First-principles data

Calculations on Al2SiO5 [Cmcm] with PBE+D3(BJ) (remark: doubtful: it includes the strain energy of another functional's geometry) yield an energy per atom referenced to the P-1 structure of 90.92 meV atom⁻¹.